| crystal | symmetry | case | functional | remark | result |
|---|---|---|---|---|---|
| a-In–Ga–Zn–O with cation ratio In:Ga:Zn = 3:1:2 | - | In atom (bonded to 5 O at 2.05 to 2.34 Å), defect-free, melt-quenched sample 6 | HSE06 on r2SCAN geometries | such values missed their lab check, which had only other elements; a learned potential made the glass | quadrupole coupling C_Q of ¹¹⁵In -225 MHz |
| amorphous InGaZnO$_4$ quenched at 270 K/ps | - | O atom (bonded to 1 In, 1 Ga and 1 Zn; 3.67 Å from the defect) at an O vacancy holding one H (charge +1; as H on metal; the missing O was bonded to 2 In and 2 Zn; nearest metals In at 1.9 Å, In at 2.4 Å, Zn at 2.8 Å, Zn at 2.8 Å and Zn at 3.0 Å) | DFT-r2SCAN | such values missed their lab check; a learned potential made the glass | quadrupole coupling C_Q of ¹⁷O 5.02 MHz; field-gradient asymmetry η 0.19 |
| Sb_Nb in the outermost atomic layer of Nb(110) | - | - | rev-vdW-DF2 | - | height of Sb above the clean surface's top atoms 0.34 Å; displacement of Sb from the lattice site 0.34 Å; distance from Sb to the nearest Nb 3.00 Å; Bader charge of Sb -0.82 e; largest displacement of a host atom 0.13 Å |
| HCO adsorbed on Ni/Si-terminated NiSi(111) | - | - | RPBE//rev-vdW-DF2 | the same calculation in rev-vdW-DF2 missed its lab check | formation energy (against CH4(g), H2O(g) and H2(g)) 1.27 eV |
| Ru(0001)-(2×2) with 0.25 ML of O in hcp sites | - | C atom (bonded to 3 H and C) of intact adsorbed RuCpEt(CO)2, adsorption density 0.99 nm⁻² | r2SCAN ΔSCF on r2SCAN+rVV10 geometries | not checked against measurements; at best metastable, as a reacted form is lower; the hole is probably overscreened in this small cell | core-level C 1s binding-energy shift (relative to C bonded to 3 H and C in gaseous RuCpEt(CO)2, after adding the adsorbate-free surface's work function) -0.31 eV; final-state (screening) part of the C 1s shift (relative to C bonded to 3 H and C in gaseous RuCpEt(CO)2, after adding the adsorbate-free surface's work function) -1.44 eV |
| gamma-InSe | R3m | phosphorus substituting for selenium (P$_\text{Se}$), 3a site, 3-fold coordinated by In, average neighbour distance 2.65 Å, at the chemical potentials giving the lowest formation energy, μ_P = -0.13 eV and μ_Se = -0.73 eV referenced to the elements | r2SCAN+rVV10 with HSE06 band edges | not checked against measurements | formation energy with Fermi level at valence band top (charge 0) 1.47 eV; formation energy with Fermi level at valence band top (charge -1) 1.52 eV; formation energy with Fermi level in mid gap 0.95 eV |
| reaction Rh(MeCp)* + H* → Rh* + MeCpH* on Rh(111) | - | MeCpH: 1-methylcyclopentadiene | harmonic transition-state theory on rev-vdW-DF2 | this method missed its lab check on barriers; the saddle is only one stage's, and another may be higher; DFT didn't follow the whole path | log10 of the forward rate constant in s⁻¹ (200 °C, per site at unit coverages) -0.2; log10 of the forward rate constant in s⁻¹ (300 °C, per site at unit coverages) 1.9; log10 of the forward rate constant in s⁻¹ (400 °C, per site at unit coverages) 3.3; log10 of the backward rate constant in s⁻¹ (300 °C, per site at unit coverages) 10.0 |
| amorphous SiO$_2$ with a surface Si-CH$_3$ density of 4.1 nm⁻² | - | O atom (in a molecule with no bond to the surface; bonded to H and C; donating an H bond to O) of intact adsorbed hexafluoroacetylacetone (enol), adsorption density 0.69 nm⁻² | r2SCAN ΔSCF on r2SCAN+rVV10 geometries | not checked against measurements; one small patch, and a learned potential made the glass; at best metastable, as a reacted form is lower | core-level O 1s binding-energy shift (relative to O bonded to H and C in gaseous Hhfac) -1.30 eV; initial-state part of the O 1s shift (relative to O bonded to H and C in gaseous Hhfac) -0.29 eV; final-state (screening) part of the O 1s shift (relative to O bonded to H and C in gaseous Hhfac) -1.01 eV |
| ($\bar{1}$11)-oriented monoclinic HfO$_2$ after surface hydroxylation (2.3 × 10¹⁴ terminal and 2.3 × 10¹⁴ bridging OH groups/cm²) | - | surface Hf atom (bonded to 6 O, and to O of the adsorbate; 1.9 Å below the adsorbate-free surface's top heavy atom; one of 2 alike) beside intact adsorbed CoCp(CO)2, adsorption density 0.76 nm⁻² | HSE06 ΔSCF on r2SCAN+rVV10 geometries | its lab check passed, but had no case like this; a bond of the surface opens; less sure, as electrons probably drifted into a level that the hole pulls down; less sure for a transition metal in a compound | core-level Hf 4f7/2 binding-energy shift (relative to the substrate's own line) 0.17 eV |
| wurtzite GaN | P63mc | O on N's site, charge +1, C3v symmetry, local vibrational mode: the highest of 2, 2-fold degenerate, in a phonon gap | DFT-r2SCAN | - | share of the mode's kinetic energy (on the defect's O) 0.86 |
| reaction Mo(EtCp)2* → Mo(EtCp)* + (EtCp)* on Mo(110) | - | - | RPBE//rev-vdW-DF2 | this method puts whole depositions too far uphill | reaction energy (each species adsorbed separately) 0.15 eV |
| acetone adsorbed on hydroxylated anatase TiO2(001), with 4.7 terminal OH per nm² | - | coverage 0.78 per nm², reacted: C3H7O2 (with OH from the surface, on Ti) | rev-vdW-DF2//r2SCAN+rVV10 | not checked against measurements; the real surface's reconstruction is left out; other products may be lower | reactive adsorption energy from the gas (negative if exothermic) -0.80 eV |
| a-In–Ga–Zn–O with cation ratio In:Ga:Zn = 2:1:1 | - | Zn atom (neighbours O at 1.89, 1.93 and 2.08 Å; H at 1.72 Å; nearest metal In at 2.93 Å; 1.72 Å from the defect) at an O vacancy holding two H (charge +2; as one H on metal and a hydroxyl; the missing O was bonded to 3 In and 1 Zn; nearest metals Zn at 1.8 Å, In at 2.1 Å, In at 2.4 Å, In at 2.4 Å and Ga at 3.8 Å) | DFT-r2SCAN | such values missed their lab check; a learned potential made the glass | quadrupole coupling C_Q of ⁶⁷Zn -27.6 MHz; field-gradient asymmetry η 0.59 |
| a-WO$_3$ surface (4.1 OH nm⁻²) representing the native oxide of tungsten | - | reaction O-H* + MoCl5 → O-MoCl4* + HCl, supercell area of 1.46 nm² | rev-vdW-DF2//r2SCAN+rVV10 | r2SCAN+rVV10 missed its lab check on barriers; a lower path may exist; one patch of a glass that a learned potential made | activation barrier (from the adsorbed state) 1.10 eV; transition-state energy (relative to the separated reactants) -0.10 eV |
| the gas-phase ion-pair formation e⁻ + Zn(OEt) → Zn⁺ + OEt⁻ + e⁻ | - | - | CCSD(T)//ωB97X-D3(BJ) | not checked against measurements | thermochemical threshold energy at 0 K 9.02 eV |
| NiAl | Pm-3m | (111) surface, outer planes as cut: Al/Ni/Al/Ni at depths of 0.0/0.8/1.7/2.5 Å | r2SCAN+rVV10//rev-vdW-DF2 | not checked against measurements | surface energy (at mid-range chemical potentials) 2.3 J/m2 |